First-principles data

Lu2OsAl3 (space group P63/mmc), interstitial He | r2SCAN | ΔM_tot of the cell on adding one He atom: 0.00 μ_B